DFT results

At the HSE06 on r2SCAN geometries level, a Ga atom (bonded to 4 O; 2.93 Å from the defect) at interstitial H (charge -1; as a hydroxyl; nearest metals Zn at 2.3 Å, In at 2.6 Å, Zn at 2.9 Å, In at 2.9 Å and Ga at 2.9 Å) in low-density amorphous structure of InGaZnO4 at 5.53 grams per cubic centimetre (remark: such values missed their lab check; a learned potential made the glass; metals trap two of the electrons, and in HSE06 such forms are almost never as stable as charge +1) shows a C_Q (e²qQ/h) of ⁷¹Ga of -14.5 MHz.